crystal & system & method & remark & result \\
\hline
amorphous In-Zn oxide (In:Zn = 1:3) & 10 non-hydroxyl O atoms (those within 4 Å of the defect) at interstitial H (charge +1; as a hydroxyl; nearest metals Zn at 2.3 Å, Zn at 2.5 Å, Zn at 2.5 Å, Zn at 2.5 Å and In at 2.6 Å) & DFT-r2SCAN & not checked against measurements; a learned potential made the glass; without the cell's charged background, about 0.2 eV higher per unit of positive charge & site-averaged initial-state O 1s CLBE shift relative to the same sites without the defect 0.17 eV \\
amorphous In-Ga-Zn oxide (In:Ga:Zn = 1:2:1) & 10 non-hydroxyl O atoms (those within 4 Å of the defect) at interstitial H (charge +1; as a hydroxyl; nearest metals Ga at 2.3 Å, Ga at 2.4 Å, In at 2.8 Å, Ga at 2.9 Å and In at 3.0 Å) & DFT-r2SCAN & not checked against measurements; a learned potential made the glass; includes a lasting rearrangement of the glass; without the cell's charged background, about 0.2 eV higher per unit of positive charge & site-averaged initial-state O 1s CLBE shift relative to the same sites without the defect 0.16 eV \\
amorphous In-Ga-Zn-O (In:Ga:Zn = 2:3:1) & 13 O atoms (those within 4 Å of the defect) at an O vacancy (charge 0; the missing O was bonded to 1 In, 1 Ga and 1 Zn; nearest metals In at 1.8 Å, Ga at 2.0 Å, Zn at 2.2 Å, In at 3.3 Å and In at 3.5 Å) & DFT-r2SCAN & not checked against measurements; a learned potential made the glass; includes a lasting rearrangement of the glass & site-averaged initial-state O 1s CLBE shift relative to the same sites without the defect -0.15 eV \\
amorphous GaZnO_x (Ga/Zn = 1/5) & 12 non-hydroxyl O atoms (those within 4 Å of the defect) at interstitial H (charge +1; as a hydroxyl; nearest metals Zn at 2.3 Å, Zn at 2.3 Å, Zn at 2.4 Å, Zn at 2.6 Å and Zn at 2.9 Å) & DFT-r2SCAN & not checked against measurements; a learned potential made the glass; without the cell's charged background, about 0.2 eV higher per unit of positive charge & site-averaged initial-state O 1s CLBE shift relative to the same sites without the defect 0.16 eV \\
glassy Ga2O3 & 13 O atoms (those within 4 Å of the defect) at interstitial H (charge -1; as H on metal; nearest metals Ga at 1.5 Å, Ga at 2.5 Å, Ga at 2.8 Å, Ga at 3.0 Å and Ga at 3.2 Å) & DFT-r2SCAN & not checked against measurements; a learned potential made the glass; usually not the lowest form at this charge; includes a lasting rearrangement of the glass; without the cell's charged background, about 0.2 eV higher per unit of positive charge & site-averaged initial-state O 1s CLBE shift relative to the same sites without the defect -0.20 eV \\
low-density a-InGaZnO4 model with ρ = 5.53 g·cm⁻³ & 17 O atoms (those within 4 Å of the defect) at an O vacancy with one H 2.7 Å away (charge -1; as H on metal; the missing O was bonded to 2 In and 1 Zn; the metals nearest to the vacant site are Zn at 1.7 Å, In at 1.7 Å, In at 2.3 Å, Zn at 3.2 Å and In at 3.3 Å) & DFT-r2SCAN & not checked against measurements; a learned potential made the glass; metals trap two of the electrons, and in HSE06 such forms are almost never as stable as charge +1; without the cell's charged background, about 0.2 eV higher per unit of positive charge & site-averaged initial-state O 1s CLBE shift relative to the same sites without the defect -0.19 eV \\
amorphous In-Ga-Zn-O (In:Ga:Zn = 1:1:2) & 90 O atoms, pristine, quenched model 8 & DFT-r2SCAN & not checked against measurements; a learned potential made the glass & average initial-state O 1s binding energy shift of the 5 atoms coordinated by 4 Zn, relative to the average over all O atoms -0.03 eV \\
amorphous InZnO_x (In/Zn = 2/1) & 17 O atoms (those within 4 Å of the defect) at an O vacancy with one H 2.5 Å away (charge -1; as H on metal; the missing O was bonded to 4 In; the metals nearest to the vacant site are In at 1.6 Å, In at 1.9 Å, In at 2.4 Å, In at 2.6 Å and Zn at 3.6 Å) & DFT-r2SCAN & not checked against measurements; a learned potential made the glass; it may ionize in a larger cell; metals trap two of the electrons, and in HSE06 such forms are almost never as stable as charge +1; without the cell's charged background, about 0.2 eV higher per unit of positive charge & site-averaged initial-state O 1s CLBE shift relative to the same sites without the defect -0.01 eV \\
amorphous In-Ga-Zn-O (In:Ga:Zn = 3:1:1) & 13 O atoms (those within 4 Å of the defect) at interstitial H (charge -1; as H on metal; nearest metals Zn at 1.6 Å, In at 2.0 Å, In at 2.7 Å, Ga at 3.1 Å and In at 3.4 Å) & DFT-r2SCAN & not checked against measurements; a learned potential made the glass; usually not the lowest form at this charge; without the cell's charged background, about 0.2 eV higher per unit of positive charge & site-averaged initial-state O 1s CLBE shift relative to the same sites without the defect -0.17 eV \\
amorphous In-Ga-Zn-O (In:Ga:Zn = 3:2:1) & 12 non-hydroxyl O atoms (those within 4 Å of the defect) at interstitial H (charge -1; as a hydroxyl; nearest metals Ga at 2.4 Å, In at 2.8 Å, Zn at 2.9 Å, Zn at 3.0 Å and Ga at 3.6 Å) & DFT-r2SCAN & not checked against measurements; a learned potential made the glass; it may ionize in a larger cell; metals trap two of the electrons, and in HSE06 such forms are almost never as stable as charge +1; includes a lasting rearrangement of the glass; without the cell's charged background, about 0.2 eV higher per unit of positive charge & site-averaged initial-state O 1s CLBE shift relative to the same sites without the defect -0.02 eV \\
amorphous InGaO_x (In/Ga = 1/5) & 13 O atoms (those within 4 Å of the defect) at an O vacancy (charge +2; the missing O was bonded to 1 In and 2 Ga; nearest metals Ga at 2.2 Å, Ga at 2.4 Å, Ga at 2.8 Å, Ga at 2.8 Å and In at 2.9 Å) & DFT-r2SCAN & not checked against measurements; a learned potential made the glass; without the cell's charged background, about 0.2 eV higher per unit of positive charge & site-averaged initial-state O 1s CLBE shift relative to the same sites without the defect 0.32 eV \\